First-principles data

| Compound | Symmetry | System | Method | Volume per atom [A^3/atom] |
|---|---|---|---|---|
| Cs6OTe2 | P-3m1 | - | PBEsol | 40.9 |
| Ba2Nb2O7 | C2/m | uniaxially strained by +1.5% along [010] | r²SCAN | 20.5 |